r2SCAN gives trigonal C2 Hf1 N1 Zr2 in P3̄m1 (in the unit cell of Zr₂NbC₂N) a mean distance to the nearest neighbour of 2.284 Å and a mean distance from the Hf site to its 6 nearest neighbours of 2.305 Å.

PBEsol gives RbCN in Cc (on the lattice of KCN) a mean distance to the nearest neighbour of 1.741 Å and a mean distance from the Rb site to its 6 nearest neighbours of 2.964 Å.

r2SCAN predicts that rhombohedral cesium sodium arsenide CsNa₂As in R3m (in the unit cell of CsNa₂P) has a mean distance to the nearest neighbour of 3.061 Å and a mean distance from the As site to its 6 nearest neighbours of 2.932 Å.

r2SCAN predicts that rhombohedral lanthanum scandium gallium nitride LaSc₃GaN₅ in R3m (in the unit cell of YSc₃GaN₅) has a mean distance to the nearest neighbour of 2.230 Å and a mean distance from the La site to its 6 nearest neighbours of 2.465 Å.

HSE06 gives monoclinic Cd1 Hg2 S5 Se1 Zn3 in Cm (in the unit cell of MgZn₃Hg₂S₅Se) a mean distance to the nearest neighbour of 2.419 Å and a mean distance from the Cd site to its 4 nearest neighbours of 2.555 Å.

r2SCAN+D3(BJ) gives 1T-platinum diselenide in P3̄m1 (+1.5% shear deformation between [112̄0] and [0001]) a mean distance to the nearest neighbour of 2.511 Å, a shortest distance from Pt to its first shell of neighbours of 2.511 Å and a longest distance from Pt to its first shell of neighbours of 2.515 Å.

r2SCAN gives trigonal C1 Hf1 N3 Nb3 in P3m1 (in the unit cell of HfZr₃CN₃) a mean distance to the nearest neighbour of 2.277 Å and a mean distance from the Nb site to its 6 nearest neighbours of 2.305 Å.

r2SCAN predicts that cubic Br3 P1 Sr3 in Pm3̄m (in the unit cell of Ca₃PBr₃) has a mean distance to the nearest neighbour of 2.933 Å and a mean distance from the Sr site to its 6 nearest neighbours of 2.933 Å.

r2SCAN predicts that tetragonal tantalum arsenide in I4₁md (+4.5% shear deformation between [001] and [110]) has a mean distance to the nearest neighbour of 2.590 Å, a shortest distance from Ta to its first shell of neighbours of 2.590 Å and a longest distance from Ta to its first shell of neighbours of 2.635 Å.

r2SCAN predicts that trigonal calcium iridium oxide CaIr₂O₆ in P3̄1m (in the unit cell of BaIr₂O₆) has a mean distance to the nearest neighbour of 2.066 Å and a mean distance from the Ca site to its 6 nearest neighbours of 2.600 Å.

r2SCAN gives α-titanium in P6₃/mmc (+1% strain along [112̄0], no Poisson relaxation) a mean distance to the nearest neighbour of 2.874 Å, a shortest distance from Ti to its first shell of neighbours of 2.874 Å and a longest distance from Ti to its first shell of neighbours of 2.965 Å.

PBEsol predicts that monoclinic rubidium chloride RbCl₂ in C2/m (in the unit cell of CsCl₂) has a mean distance to the nearest neighbour of 2.681 Å and a mean distance from the Rb site to its 9 nearest neighbours of 3.615 Å.